Computed values

formula	space group	system	functional	remark	result	expt.
zinc-blende beryllium selenide	-	-	DD-RSH-CAM	-	calculated widest gap near the Fermi level 3.924 eV; calculated gap between filled and empty levels 3.924 eV	band gap 4.2 eV
SnZnBa2	No. 225	(110) slab, 5.8 Å thin film	DFT-LDA	-	work function 2.75 eV	-
V4C2Si	No. 63	Sb incorporated on the Si sublattice (Sb_Si), substitution level 1/6	r2SCAN meta-GGA	-	density of states within about 0.4 eV of the Fermi level 0.594 states/eV per atom	-
Y6SbP2S3	C2/m	-	AM05	doubtful: it includes the strain energy of another functional's geometry	formation energy -1.83 eV/atom	-